Calculated properties

Formula	Space group	Functional	Calculated bandgap energy [eV]	experiment
magnesium cadmium zinc selenide (Mg$_2$CdZn$_2$Se$_5$)	Imm2	HSE06	2.63	-
potassium osmium oxide (K$_4$OsO$_6$)	R$\bar{3}$c	HSE06	2.78	-
Zn$_2$Ge$_3$O$_8$	C2/m	HSE06	4.16	-
Ga4GeSb2Se	I-42m	HSE06	0.72	-
lithium lead magnesium oxide (Li$_2$PbMgO$_4$)	Pmn2$_1$	DD-RSH-CAM with spin-orbit coupling	4.57	-
MoSi2-type HfPd$_2$	-	r2SCAN	0.00	-
magnesium zinc sulfide (MgZn$_2$S$_3$)	Cmc2$_1$	HSE06	3.78	-
sodium nickel oxide (Na$_2$Ni$_3$O$_5$)	C2/m	r2SCAN+U	0.00	-
Li$_2$ZnSiS$_4$	Pc	HSE06	4.70	Li2ZnSiS4 (orthorhombic): band gap = 3.9 eV
yttrium zirconium oxide (Y$_2$ZrO$_5$)	C2/c	HSE06	4.87	-
Ba2SiTe4	P21/m	G0W0 with spin-orbit coupling	2.30	-
Ca3In2O6	Pmc21	HSE06	3.81	-